First-principles data

Compound & Space group & System & Method & Electron affinity [eV] \\
\hline
Al$_{2}$GaAs$_{3}$ & I$\bar{4}$m2 & (100) surface, film thickness 8.0 Å & r²SCAN & 4.14 \\